{"formula": "reaction AlH3(N(CH3)3)* → AlH2(N(CH3)3)* + H* on Al/Sc-terminated Al3Sc(111) precovered with 5.2 I per nm²", "case": "supercell area of 1.16 nm²", "xc": "harmonic transition-state theory on RPBE//rev-vdW-DF2", "remark": "may be too fast, as any rise to the separated fragments isn't counted", "log10 of the reactive sticking coefficient at 300 °C, neglecting site blocking by the layer": -7.7}
{"formula": "fluorinated monoclinic HfO2(-111) surface (18.3 F/nm²)", "case": "Si atom (bonded to 3 H and N) of intact adsorbed SiH3(NiPr2), surface coverage 0.76 nm⁻²", "xc": "r²SCAN+rVV10", "remark": "the surface is metastable, as it has a lower form; a bond of the surface opens", "min. Si-H bond distance [angstrom]": 1.47, "longest Si–H bond length [angstrom]": 1.56, "interatomic distance between bonded Si and N atoms [angstrom]": 1.68, "vertical position with respect to the top non-H surface atom prior to adsorption [angstrom]": 1.3}
{"formula": "the reaction Al(CH2CHCH2)(N(CH3)2)* → Al(N(CH3)2)* + CH2CHCH2* on Al-terminated NiAl(100)", "xc": "RPBE//rev-vdW-DF2", "remark": "this method puts whole depositions too far uphill", "surface reaction energy ΔE, each adsorbate in its own cell [eV]": -0.46}
{"formula": "gaseous Mo(PF3)2", "case": "name: bis(trifluorophosphine)molybdenum", "xc": "binary-encounter-Bethe (BEB) theory on G0W0 levels//ωB97X-D3(BJ)", "remark": "not checked against measurements; a ground state's spin is unsure", "total ionization cross section at an incident electron energy of 8 eV [Å²]": 0.0933, "total ionization cross section at an incident electron energy of 10 eV [Å²]": 1.06, "total ionization cross section at an incident electron energy of 12 eV [Å²]": 2.09, "total ionization cross section at an incident electron energy of 15 eV [Å²]": 3.59, "total ionization cross section at an incident electron energy of 20 eV [Å²]": 6.72, "total ionization cross section at an incident electron energy of 30 eV [Å²]": 12.1}
{"formula": "amorphous SiO2 with 1.4 free OH per nm²", "case": "reaction Si(tfac)4* + 4 H* (on O) → Si vacancy holding 4 H + Si(tfac)4(g) (tfac = trifluoroacetylacetonate) at a top Si atom (originally bonded to 4 O), 1.45 nm² cell", "xc": "r²SCAN+rVV10", "remark": "not checked against measurements; a state may be metastable; another Si also takes a fifth neighbour, which the equation doesn't show; crowded by its periodic images; one patch of a glass that a learned potential made; the site is in a strained three-membered ring; the surface is metastable, as it has a lower form", "E_des of the etch product [eV]": 2.50}
{"formula": "InAs (indium arsenide)", "sg": "#216", "case": "sheared along [-1-12] on (111), cell otherwise free to relax", "xc": "RPBE", "τ_true(γ = 1.4%) [GPa]": 0.28, "τ_true(γ = 3.5%) [GPa]": 0.72, "τ_true(γ = 7%) [GPa]": 1.50, "τ_true(γ = 10.5%) [GPa]": 2.32, "τ_true(γ = 14%) [GPa]": 3.14, "τ_true(γ = 17.5%) [GPa]": 3.92}
{"formula": "unsupported (011) nanosheet comprising 8 cationic layers of orthorhombic Pca21-ZrO2", "case": "peroxide-type oxygen adsorption on both sides, 3 O per side per 38 Å² cell, polar c-axis", "xc": "r²SCAN on r²SCAN+rVV10 geometries", "remark": "not checked against measurements", "E_vac(P+ face) − E_vac(P− face) [eV]": -1.04}
{"formula": "•In≡As2O dangling bond with an added H, near the Al2O3/InAs(001) interface with In termination", "case": "0.5 Å inside InAs from interface 2, where its bottom cation-terminated (001) surface meets Al2O3", "xc": "HSE06", "remark": "one site in one model; a lower structure may be missing; not checked against measurements", "hydrogen binding energy (positive when bound, relative to the free atom) for a charge-conserving reaction at q = 0 [eV]": 2.46}
{"formula": "Dy2O3", "sg": "Ia-3", "case": "Ni on Dy's site, on the 8a site with 6 O neighbours at a mean 2.28 Å", "xc": "HSE06", "remark": "this charge state isn't settled", "closest nickel–oxygen distance, charge state +3 [angstrom]": 1.83, "magnitude of the Ni displacement from its lattice site for defect charge +3 [angstrom]": 0.28}
{"formula": "the reaction SiHI* → SiH* + I* on Si/Ti-terminated Ti5Si3(0001)", "xc": "harmonic transition-state theory on r²SCAN+rVV10//rev-vdW-DF2", "remark": "the same calculation in rev-vdW-DF2 missed its lab check on barriers; run without spin, with rev-vdW-DF2's change with spin added; the program warned about an electronic state; the barrier may be far too high, as the top wasn't joined to the reactant; no saddle, as the path falls straight to the products", "log10 of the forward rate constant in s⁻¹ at 200 °C": 3.4, "log10 of the forward rate constant in s⁻¹ at 300 °C": 5.1, "log10 of the forward rate constant in s⁻¹ at 400 °C": 6.2, "lg(k_rev/s⁻¹) at 300 °C, site-normalised, unit coverages": -4.8}
{"formula": "non-crystalline ZrO2 layer over a non-crystalline SiO2 underlayer", "case": "O atom (bonded to 1 Si at 1.64 Å and 2 Zr at 2.08 to 2.75 Å; 3.5 Å from the defect's centre; 0.9 Å into the amorphous SiO2 from the interface) at interstitial H (charge +1; 2.0 Å into the amorphous SiO2 from the interface) in a stack", "xc": "r²SCAN ΔSCF on HSE06 geometries", "remark": "atoms' shifts narrowly missed their lab check; one small model of the interface", "O 1s binding energy shift with respect to the same atom without the defect [eV]": 0.24}
{"formula": "wurtzite GaN with Sr on 25% of the cation sites and Si on 25% of the cation sites", "case": "stress-free, one quasi-random Ga24Sr12Si12N48 cell, uniform polarization reversal through the layered hexagonal structure", "xc": "r2SCAN", "remark": "not checked against measurements", "polarisation switching barrier [meV per formula unit]": 359.8, "end-point energy difference of the switching path (final minus initial) at fixed dopant arrangement [meV per formula unit]": 20.6, "c-axis spontaneous polarization, half the polarization change on switching [μC/cm²]": 119.3}